Q: What does r²SCAN give for Mg2NiPt (I4/mmm)?
A: The permittivity at 633 nm (ε1) is -8.6 and the permittivity at 633 nm (ε2) is 15.

Task: estimate the r²SCAN result for Pt5Ag6 (C2/m).
Answer: permittivity at 633 nm (ε1) -8.6 and permittivity at 633 nm (ε2) 19